formula	space group	case	method	remark	result
Al2SbAs	P-4m2, #115	N in an interstitial position (N_i), ordered alloy	r²SCAN+rVV10 with HSE06 band edges	a lower state may be missing; such peaks were too low in GaN	PL band maximum ħω_max for radiative capture of a CBM electron in charge state +1 0.58 eV
Ga3AlP4	P-43m	Au on Ga's site, an ordered alloy	r²SCAN with HSE06 band edges	such peaks were too low in GaN	free-to-bound emission peak (radiative hole capture, initial q = -2) 1.10 eV